First-principles data

An F atom (bonded to Si of the surface) of reacted F2 (split into F (on Si) and FHO (with OH from the slab, with no bond to the surface)) on silanol-terminated SiO2 (α-cristobalite, (101) face) with 4.9 single ≡Si–OH sites per nm² (coverage 0.61 per nm²) was studied in r²SCAN ΔSCF on r²SCAN+rVV10 geometries (remark: its lab check passed, but had no case like this; other products may be lower), where its core-level F 1s binding energy (from the vacuum level of the adsorbate-free surface, calibrated to one measured line) equals 692.44 eV.
An O atom (bonded to 2 In and 2 Zn; 3.45 Å from the defect) at an O vacancy holding two H (charge +2; as one H on metal and a hydroxyl; the missing O was bonded to 1 In, 1 Ga and 2 Zn; nearest metals In at 2.0 Å, Zn at 2.2 Å, Zn at 2.4 Å, Ga at 2.6 Å and Zn at 3.5 Å) in amorphous In-Ga-Zn oxide (In:Ga:Zn = 1:1:2) was studied in r²SCAN (remark: such values missed their lab check; a learned potential made the glass; includes a lasting rearrangement of the glass), where its quadrupole coupling C_Q of ¹⁷O equals 4.09 MHz and its field-gradient asymmetry η equals 0.51.
Within LAK on r²SCAN geometries, a Ga atom (bonded to 4 O; 2.96 Å from the defect) at an O vacancy (charge +2; the missing O was bonded to 2 In and 2 Ga; nearest metals Ga at 2.0 Å, Ga at 2.3 Å, In at 2.5 Å, In at 2.5 Å and Ga at 3.0 Å) in non-crystalline InGaZnO4 formed by cooling at 3 kelvin per picosecond (remark: such values missed their lab check; a learned potential made the glass) is found to have a quadrupole coupling C_Q of ⁷¹Ga of 15.7 MHz.
single Au atom on a freestanding h-BN sheet, one layer thick, with one B atom removed was studied in r²SCAN+rVV10 (remark: not checked against measurements; assumes that the spin changes freely; leaving the opening costs more), where its barrier to pass through the sheet from where it lands equals 0.85 eV.
the IrAl(210) surface (Pm-3m, no. 221) (outer planes as cut: Ir/Al/Ir/Al at depths of 0.0/0.7/1.3/2.0 Å) was studied in rev-vdW-DF2 (remark: not checked against measurements), where its work function equals 4.84 eV.
Within r²SCAN + T-matrix and Boltzmann transport, the Sb_Ga defect in zinc-blende gallium monoarsenide (F-43m, no. 216) (neutral, 1e20 defects/cm³) (remark: this method missed its lab check; rough, as its electronic state depends on the k-points) is found to have a lattice thermal conductivity at 300 K (free paths limited by boundaries to 20 nm) of 5.21 W/(m K), a lattice thermal conductivity at 300 K (free paths limited by boundaries to 100 nm) of 8.97 W/(m K) and a lattice thermal conductivity at 300 K (free paths limited by boundaries to 1000 nm) of 12.1 W/(m K).
the gas-phase reaction VEt4 + NH3 → VEt3(NH2) + C2H6 was studied in CCSD(T)//PBE0-D3(BJ) (remark: not checked against measurements; the barrier from the reactants' complex may be much higher), where its activation enthalpy at 298 K (one step, from separated reactants) equals 62.8 kJ/mol.
the gas-phase electron-impact dissociative ionization e + FeBr(CO) → Fe(CO)⁺ + Br + 2e was studied in ωB97M-V//ωB97X-D3(BJ) (remark: not checked against measurements; unsure, as CCSD(T) disagrees), where its thermochemical threshold energy at 0 K equals 10.66 eV.
Within r²SCAN+rVV10, SiMe4 adsorbed on a free monolayer of MoS2 (coverage 0.72 per nm², intact) is found to have a shortest nonbonded distance from adsorbate H to surface S of 2.99 Å.
Within LDA, Ca-alloyed SrTiO3 perovskite with 2 Ca on the Sr sublattice per 8 formula units (one quasi-random cell, stress-free, space group Pmm2) (remark: not checked against measurements) is found to have a calculated band gap of 2.11 eV.
the reaction MoO(OH)Cl2* → MoO2Cl2* + H* on Si-terminated tetragonal MoSi2(112) was studied in harmonic transition-state theory on optB88-vdW//rev-vdW-DF2 (remark: the same calculation in rev-vdW-DF2 missed its lab check on barriers), where its log10 of the forward rate constant in s⁻¹ (200 °C) equals 0.9, its log10 of the forward rate constant in s⁻¹ (300 °C) equals 3.0, its log10 of the forward rate constant in s⁻¹ (400 °C) equals 4.6 and its log10 of the backward rate constant in s⁻¹ (300 °C, per site at unit coverages) equals -1.0.
the polar Pca2₁ phase of HfO2 with 6.25 cat.% Ce ((001) film at 0% biaxial strain, one quasi-random Hf30Ce2O64 cell) was studied in r²SCAN+rVV10, where its mean Born effective charge of Ce equals 5.46 e, its mean Born effective charge of Hf equals 5.24 e and its mean Born effective charge of O equals -2.63 e.
Sn-doped monoclinic Hf0.5Zr0.5O2 (P21/c) with 6.25% of cation sites doped and uncompensated O vacancies on 3.12% of O sites (stress-free, one quasi-random Hf15Zr15Sn2O62 cell) was studied in PBEsol (remark: not checked against measurements), where its mean static permittivity (at fixed strain) equals 21.0, its mean optical permittivity equals 5.37, its lowest principal static permittivity (at fixed strain) equals 17.6, its middle principal static permittivity (at fixed strain) equals 21.9 and its highest principal static permittivity (at fixed strain) equals 23.5.
Y/Nb co-substituted Pca2₁ HfO2 (Y on 3.12% of cation sites, Nb on 3.12% of cation sites) (stress-free, one quasi-random Hf30YNbO64 cell, uniform polarization reversal through the tetragonal structure) was studied in HSE06 on r²SCAN+rVV10 geometries (remark: not checked against measurements), where its switching barrier equals 68.7 meV per formula unit.
Within r²SCAN on r²SCAN+rVV10 geometries, a surface Si atom (bonded to 3 Si, and to N of the adsorbate; level with the adsorbate-free surface's top heavy atom) beside the adsorbed product of the step Si-H* + HfCp(NMe2)3 → Si-NMe2* + HfH(C5H5)(NMe2)2 on 2×1-reconstructed Si(100) slab with both atoms of every dimer singly H-terminated (coverage 0.85 per nm²) (remark: the product may have lower forms) is found to have a Bader charge of Si (ground state) of 0.91 e and a Bader charge of Si (with the core hole, counting its charge) of -0.27 e.
a substitutional nitrogen impurity (N_O) in an amorphous oxide of In and Zn in the atomic ratio 1:3 (at an O site originally bonded to Zn at 2.02 Å, In at 2.11 Å, In at 2.11 Å, In at 2.45 Å, Fermi level at the conduction band minimum, against ½N2 and ½O2) was studied in r²SCAN (remark: a learned potential made the glass; not checked against measurements, and a related check on crystals missed; one site in one model), where its formation energy (charge +1) equals 5.04 eV and its formation energy (charge -1) equals 4.40 eV.
A hydroxyl's O at interstitial H (charge +1) in amorphous In-Zn-O with In:Zn = 1:5 was studied in LAK on r²SCAN geometries (remark: such values missed their lab check; a learned potential made the glass; most sites include a lasting rearrangement of the glass), where its size of the quadrupole coupling C_Q of ¹⁷O (mean over 8 sites) equals 6.07 MHz, its size of the quadrupole coupling C_Q of ¹⁷O (lowest of 8 sites) equals 3.61 MHz, its size of the quadrupole coupling C_Q of ¹⁷O (highest of 8 sites) equals 7.18 MHz and its scatter (1σ) of the size of the quadrupole coupling C_Q of ¹⁷O (over 8 sites) equals 1.24 MHz.
An O atom (bonded to 3 In and 1 Zn at 2.05 to 2.16 Å) in amorphous In-Ga-Zn oxide (In:Ga:Zn = 3:1:2) (defect-free, quenched sample 3) was studied in HSE06 on r²SCAN geometries (remark: such values missed their lab check; a learned potential made the glass), where its quadrupole coupling C_Q of ¹⁷O equals 2.56 MHz.
the first transition state in the aqueous cleavage of the Si-C bond of Si(OH)3-CH3 (a cluster model of a low-k organosilicate) by H3PO4 (3 further explicit waters, etchant at 1 mol/L, dissociative path; at this point: Si-C breaks and 2 H transfers) was studied in B3LYP-D4/C-PCM, where its Si-C distance (bond to the leaving group) equals 1.998 Å and its magnitude of the imaginary frequency equals 597 cm-1.
Within rev-vdW-DF2, the reaction Cu(acac)2* → Cu(CH3C(O)CHC(CH2)O)(acac)* + H* on Al-terminated θ-CuAl2(001) precovered with 2.7 CH3CH(CH2)CH3 per nm² (1.83 nm² cell, acac: acetylacetonate) (remark: this method missed its lab check on clean surfaces' barriers; the surface itself rearranges; it may split as it lands; the search may have missed a lower arrangement of the layer) is found to have an activation barrier from the adsorbed reactant of 1.02 eV.
gas-phase N2H4 activation by PtCl2(CO) through oxidative addition to yield Pt(NH2)2Cl2(CO) was studied in PBE0-D3(BJ)//ωB97X-D3(BJ) (remark: the same calculation in ωB97M-V missed its lab check on activation energies; spin-contaminated), where its activation enthalpy at 298 K (from separated reactants, singlet path) equals 45.7 kJ/mol.
Ga–As bond cleavage in Ga(OH)2(H2O)-AsH2 (a cluster model of GaAs) by H3PO4 in aqueous solution (4 further explicit waters, etchant at 1 mol/L, a path on which the metal first binds the new group) was studied in ωB97M-V/SMD//B3LYP-D4 (remark: this method missed its lab check; includes the metal's uptake of water; the metal may hold too few waters), where its Gibbs energy of the reactant complex relative to the separated reactants (25 °C) equals -20.2 kJ/mol, its Gibbs energy of the first transition state relative to the separated reactants (Ga-O forms, 25 °C) equals 9.7 kJ/mol, its Gibbs energy of the first intermediate relative to the separated reactants (with the bond whole and a new group other than water on the metal, 25 °C) equals -34.5 kJ/mol, its Gibbs energy of the second transition state relative to the separated reactants (2 H transfers, 25 °C) equals 47.0 kJ/mol, its Gibbs energy of the second intermediate relative to the separated reactants (with the bond whole and a new group other than water on the metal, 25 °C) equals -5.0 kJ/mol and its Gibbs energy of the third transition state relative to the separated reactants (Ga-As breaks, 25 °C) equals 0.0 kJ/mol.
ZnEt2 adsorbed on Ge(100)-(2×1), with one Cl on each dimer atom (coverage 0.78 per nm², intact) was studied in r²SCAN+rVV10 (remark: at best metastable, as a reacted form is lower in r2SCAN+rVV10), where its net Bader charge on the adsorbate equals 0.03 e and its vacuum level shift on adsorption equals 0.03 eV.
Within B2GP-PLYP-D3(BJ)//ωB97X-D3(BJ), Br⁻ formation from gaseous SiHBr3 by electron-induced ion-pair dissociation, leaving SiHBr2⁺ (remark: not checked against measurements) is found to have a thermochemical threshold energy at 0 K of 8.18 eV.